Calculations on a shorted MIM structure with ruthenium-terminated RuAl(001) plates and a (001)-oriented P4mm KNbO3 insulator (film of 16 cation layers, bottom termination NbO2, top termination KO, CsCl-structure RuAl electrodes matched to the film lattice, ideal abrupt interfaces, single-domain) with spin-polarized r2SCAN+rVV10 on geometries relaxed without spin (remark: not checked against measurements; the electrode is strained by up to 5.8%) yield an energy difference between polarization states (up minus down) of 0.07 J/m^2.

Calculations on a shorted capacitor of tetragonal (P4mm) PbZr0.5Ti0.5O3 (001) between Rh(001) electrodes (16 cation planes thick, ending in (Zr,Ti)O2 below and PbO above, ordered alloy, fcc Rh strained to fit the film, single domain) with PBEsol with a finer k-mesh on r2SCAN+rVV10 geometries (remark: not checked against measurements; the electrode is strained by up to 6.0%; an interface reacted) yield an energy difference between polarization states (up minus down) of -0.74 J/m^2.

Calculations on a shorted metal-ferroelectric-metal structure of Pca2_1 Hf0.5Zr0.5O2(001) with O-terminated IrO2(100) as top and bottom electrodes (8 cation planes thick, ordered alloy, rutile IrO2 strained to fit the film, abrupt single-domain model, polarization counted from cubic fluorite, with 1 O added for each outermost cation at its top interface) with PBEsol on r2SCAN+rVV10 geometries (remark: not checked against measurements) yield an energy difference between polarization states (up minus down) of -1.05 J/m^2.

Calculations on a shorted capacitor of polar (Pca21) Hf0.5Zr0.5O2 (001) between RuAl(110) electrodes (8 cation planes thick, ordered alloy, CsCl-type RuAl strained to fit the film, abrupt single-domain model, polarization counted from cubic fluorite, with 1/2 O removed and 1/2 N added for each outermost cation at its top interface) with spin-polarized r2SCAN+rVV10 on geometries relaxed without spin (remark: not checked against measurements) yield an energy difference between polarization states (up minus down) of 0.00 J/m^2.